At the DFT-r2SCAN level, C substituting for As at the As-terminated ErAs(001)/GaAs(001) interface (1.56×10¹⁴/cm²) (remark: the Fermi level reaches a band edge; an idealized interface; this method failed its lab check on Si and Ge) shows an electron injection barrier at the contact of 0.97 eV and a hole Schottky barrier height of -0.01 eV.